DFT results

AgCdAlTe3 [Cm], Ga substituting for Cd, 1 in 6
functional: HSE06 hybrid DFT
remark: doubtful
total spin moment m_s of the cell: 0.500 μ_B
maximum local spin moment: 0.127 μ_B